Calculated properties

cubic InAs (No. 216), tungsten at an interstitial site; r2SCAN+rVV10; tungsten Bader net charge at a total defect charge of +2: 0.64 e